DFT results

Crystal  Space group  Theory  Remark  Result
LiMn₃(HSeO₃)₆(SeO₃)₂  R3̄  r2SCAN+U  -  magnitude of the Mn quadrupole coupling constant 9.36 MHz; highest ν_NQR(Mn) 2.56 MHz; V_zz at the H nucleus 2.71 ×10²¹ V/m²; H-site field-gradient asymmetry parameter 0.16; magnitude of the H quadrupole coupling constant 0.187 MHz; highest ν_NQR(H) 0.148 MHz
hafnium titanium nitride (Hf₂TiN₃)  I4/mmm  r²SCAN  -  mean atomic volume 11 A^3/atom
strontium nickel copper silicide (SrNiCuSi)  R3m  r²SCAN  metallic, and in good metals electrons carry most of the heat  electronic thermal conductivity κ_e at 300 K estimated using the Wiedemann-Franz law 61 W/(m K); ratio of bulk modulus to shear modulus 2.13; longitudinal sound velocity v_L 4.96 km/s; transverse elastic wave velocity v_t 2.66 km/s; Debye sound velocity v_D 2.97 km/s; Θ_D 333 K; κ_L,min 0.81 W/(m K)
Sr2OTe  Cmcm  r2SCAN+rVV10  -  conduction-band density-of-states effective mass 0.41 m_0; electron effective density of states (Nc) at 300 K 6.6e+18 per cm³; energy separation to the next conduction band 0.27 eV; hole mass 0.46 m_0; DOS effective mass m*_DOS (holes) 0.78 m_0; N_V (300 K) 1.7e+19 per cm³